Computed values

Within harmonic transition-state theory on optB88-vdW//rev-vdW-DF2, the bond scission of adsorbed CH$_{3}$CH that gives CH$_{2}$CH* and H* on iridium (111) (remark: the same calculation in rev-vdW-DF2 missed its lab check on barriers) is found to have a log10 of the forward rate coefficient in s⁻¹ at 200 °C of 9.2, a log10 of the forward rate coefficient in s⁻¹ at 300 °C of 9.8, a log10 of the forward rate coefficient in s⁻¹ at 400 °C of 10.3 and a 300 °C reverse rate constant per site at unit coverages, log10(k/s⁻¹) of 7.1.

Within harmonic transition-state theory on r²SCAN+rVV10//rev-vdW-DF2, the reaction C2H6* → 2 CH3* on Si-terminated C49-TiSi2(021) (axes a < c < b) (remark: the same calculation in rev-vdW-DF2 missed its lab check on barriers) is found to have a log10 of the forward rate coefficient in s⁻¹ at 200 °C of -9.6, a log10 of the forward rate coefficient in s⁻¹ at 300 °C of -5.8, a log10 of the forward rate coefficient in s⁻¹ at 400 °C of -3.1, a 300 °C reverse rate constant per site at unit coverages, log10(k/s⁻¹) of -15.4 and a log10 of the probability of reaction per surface impingement from the gas at 300 °C of -17.9.

the reaction Ru(PhEt)(chd)* → Ru(cyclo[CH2CHCHCHCHCH])(PhEt)* + H* on Ru(0001) precovered with 10.1 H per nm² (1.59 nm² cell, PhEt: ethylbenzene, chd: 1,3-cyclohexadiene) was studied in harmonic transition-state theory on RPBE//rev-vdW-DF2 (remark: the search may have missed a lower arrangement of the layer; may be too fast, as any rise to the separated fragments isn't counted; the reactant is unbound in this method, so this means little), where its log10 of the forward rate coefficient in s⁻¹ at 200 °C equals 6.7, its log10 of the forward rate coefficient in s⁻¹ at 300 °C equals 7.8 and its log10 of the forward rate coefficient in s⁻¹ at 400 °C equals 8.6.

Within harmonic transition-state theory on optB88-vdW//rev-vdW-DF2, the bond scission of adsorbed CH$_{4}$ that gives CH$_{3}$* and H* on cobalt (0001) (remark: the same calculation in rev-vdW-DF2 missed its lab check on barriers) is found to have a log10 of the forward rate coefficient in s⁻¹ at 200 °C of 2.0, a log10 of the forward rate coefficient in s⁻¹ at 300 °C of 3.6, a log10 of the forward rate coefficient in s⁻¹ at 400 °C of 4.7, a 300 °C reverse rate constant per site at unit coverages, log10(k/s⁻¹) of 5.2 and a log10 of the probability of reaction per surface impingement from the gas at 300 °C of -7.5.

CH$_{3}$CHCH$_{2}$(ads) → CH$_{2}$CHCH$_{2}$(ads) + H(ads) on Si-terminated IrSi(011) (axes b < a < c) was studied in harmonic transition-state theory on rev-vdW-DF2 (remark: this method missed its lab check on barriers), where its log10 of the forward rate coefficient in s⁻¹ at 200 °C equals 7.5, its log10 of the forward rate coefficient in s⁻¹ at 300 °C equals 8.6, its log10 of the forward rate coefficient in s⁻¹ at 400 °C equals 9.3, its 300 °C reverse rate constant per site at unit coverages, log10(k/s⁻¹) equals 6.5 and its log10 of the probability of reaction per surface impingement from the gas at 300 °C equals -0.2.

Within harmonic transition-state theory on optB88-vdW//rev-vdW-DF2, NH$_{3}$* + Br* → NH$_{2}$* + HBr* on the Mo/N-terminated β-Mo$_{2}$N(001) surface (remark: the same calculation in rev-vdW-DF2 missed its lab check on barriers; the program warned about an electronic state) is found to have a lg(k$_{f}$/s⁻¹) at 200 °C, site-normalised, unit coverages of -8.2, a lg(k$_{f}$/s⁻¹) at 300 °C, site-normalised, unit coverages of -4.8 and a lg(k$_{f}$/s⁻¹) at 400 °C, site-normalised, unit coverages of -2.3.

Within harmonic transition-state theory on RPBE//rev-vdW-DF2, CHNH$_{2}$* dissociation into NH$_{2}$* and CH* on Mo(111) is found to have a log10 of the forward rate coefficient in s⁻¹ at 200 °C of 8.0, a log10 of the forward rate coefficient in s⁻¹ at 300 °C of 8.9, a log10 of the forward rate coefficient in s⁻¹ at 400 °C of 9.6 and a 300 °C reverse rate constant per site at unit coverages, log10(k/s⁻¹) of -2.3.

Within harmonic transition-state theory on optB88-vdW//rev-vdW-DF2, SiN(CH$_{3}$)$_{2}$* -> N(CH$_{3}$)$_{2}$* + Si* on Mo$_{3}$Si(110) with Si termination (remark: the same calculation in rev-vdW-DF2 missed its lab check on barriers) is found to have a log10 of the forward rate coefficient in s⁻¹ at 200 °C of 11.6, a log10 of the forward rate coefficient in s⁻¹ at 300 °C of 12.0, a log10 of the forward rate coefficient in s⁻¹ at 400 °C of 12.2 and a 300 °C reverse rate constant per site at unit coverages, log10(k/s⁻¹) of 10.9.

the reaction CH3CH2CH* → CH3CH2C* + H* on Si-terminated hexagonal MoSi2(10-11) was studied in harmonic transition-state theory on r²SCAN+rVV10//rev-vdW-DF2 (remark: the same calculation in rev-vdW-DF2 missed its lab check on barriers), where its log10 of the forward rate coefficient in s⁻¹ at 200 °C equals 4.8, its log10 of the forward rate coefficient in s⁻¹ at 300 °C equals 6.3, its log10 of the forward rate coefficient in s⁻¹ at 400 °C equals 7.3 and its 300 °C reverse rate constant per site at unit coverages, log10(k/s⁻¹) equals 6.6.

the reaction Ta(N(CH3)2)5* → Ta(CH3NCH2)(N(CH3)2)4* + H* on Al-terminated Al3Ta(110) was studied in harmonic transition-state theory on optB88-vdW//rev-vdW-DF2 (remark: the same calculation in rev-vdW-DF2 missed its lab check on barriers; the barrier may be too low, as DFT didn't follow the whole path), where its log10 of the forward rate coefficient in s⁻¹ at 200 °C equals 2.1, its log10 of the forward rate coefficient in s⁻¹ at 300 °C equals 4.0, its log10 of the forward rate coefficient in s⁻¹ at 400 °C equals 5.4, its 300 °C reverse rate constant per site at unit coverages, log10(k/s⁻¹) equals 4.9 and its log10 of the probability of reaction per surface impingement from the gas at 300 °C equals -5.5.

Within harmonic transition-state theory on r²SCAN+rVV10//rev-vdW-DF2, the decomposition of adsorbed SiIN(C(CH$_{3}$)(NCH$_{3}$))(CH$_{3}$) to adsorbed N,N'-dimethylacetamidinate and adsorbed SiI over Si-terminated NiSi$_{2}$(111) (Me-amd: N,N'-dimethylacetamidinate) (remark: the same calculation in rev-vdW-DF2 missed its lab check on barriers; a lower path, on which other bonds change too, may exist) is found to have a log10 of the forward rate coefficient in s⁻¹ at 200 °C of 2.8, a log10 of the forward rate coefficient in s⁻¹ at 300 °C of 4.6, a log10 of the forward rate coefficient in s⁻¹ at 400 °C of 5.9 and a 300 °C reverse rate constant per site at unit coverages, log10(k/s⁻¹) of 4.8.

Within harmonic transition-state theory on r²SCAN+rVV10//rev-vdW-DF2, the elementary step H$_{2}$* → 2H* on Rh(111) with an O precoverage of 7.9 × 10¹⁴ atoms/cm² (1.01 nm² cell) (remark: the same calculation in rev-vdW-DF2 missed its lab check on clean surfaces' barriers; the layer rearranges into a higher form than its reference, and a lower one may exist; the search may have missed a lower arrangement of the layer; getting through the layer probably has a higher barrier; the slab's lower magnetic state isn't used) is found to have a log10 of the forward rate coefficient in s⁻¹ at 200 °C of 10.5, a log10 of the forward rate coefficient in s⁻¹ at 300 °C of 10.4, a log10 of the forward rate coefficient in s⁻¹ at 400 °C of 10.4, a 300 °C reverse rate constant per site at unit coverages, log10(k/s⁻¹) of 8.7 and a log10 of the reactive sticking coefficient at 300 °C, neglecting site blocking by the layer of -1.1.

the elementary step *Al(CH$_{3}$CH(CH$_{2}$)CH$_{3}$)2Cl → *Al(CH$_{3}$CH(CH$_{2}$)CH$_{3}$)2 + *Cl over the Al-terminated Al$_{3}$Ti (110) facet was studied in harmonic transition-state theory on RPBE//rev-vdW-DF2, where its log10 of the forward rate coefficient in s⁻¹ at 200 °C equals 8.9, its log10 of the forward rate coefficient in s⁻¹ at 300 °C equals 9.5, its log10 of the forward rate coefficient in s⁻¹ at 400 °C equals 10.0, its 300 °C reverse rate constant per site at unit coverages, log10(k/s⁻¹) equals 7.0 and its log10 of the probability of reaction per surface impingement from the gas at 300 °C equals -9.8.

Within harmonic transition-state theory on RPBE//rev-vdW-DF2, the step Ta(CH$_{3}$)$_{3}$Cl$_{2}$* + H* → Ta(CH$_{3}$)$_{3}$Cl* + HCl* on TaSi$_{2}$(10$\bar{1}$2) with Si termination is found to have a lg(k$_{f}$/s⁻¹) at 200 °C, site-normalised, unit coverages of 1.6, a lg(k$_{f}$/s⁻¹) at 300 °C, site-normalised, unit coverages of 3.7, a lg(k$_{f}$/s⁻¹) at 400 °C, site-normalised, unit coverages of 5.2 and a 300 °C reverse rate constant per site at unit coverages, log10(k/s⁻¹) of 4.3.

the reaction Ti(N(CH3)2)2Cl2* + Al* → Ti(N(CH3)2)2Cl* + AlCl* on Al-terminated γ-TiAl(110) was studied in harmonic transition-state theory on rev-vdW-DF2 (remark: this method missed its lab check on barriers), where its lg(k$_{f}$/s⁻¹) at 200 °C, site-normalised, unit coverages equals 8.4, its lg(k$_{f}$/s⁻¹) at 300 °C, site-normalised, unit coverages equals 9.2, its lg(k$_{f}$/s⁻¹) at 400 °C, site-normalised, unit coverages equals 9.7 and its 300 °C reverse rate constant per site at unit coverages, log10(k/s⁻¹) equals 2.0.

Within harmonic transition-state theory on r²SCAN+rVV10//rev-vdW-DF2, the decomposition of the NiI adsorbate to Ni and I adatoms on nickel (111) (remark: the same calculation in rev-vdW-DF2 missed its lab check on barriers) is found to have a log10 of the forward rate coefficient in s⁻¹ at 200 °C of 11.0, a log10 of the forward rate coefficient in s⁻¹ at 300 °C of 11.2, a log10 of the forward rate coefficient in s⁻¹ at 400 °C of 11.4 and a 300 °C reverse rate constant per site at unit coverages, log10(k/s⁻¹) of 11.5.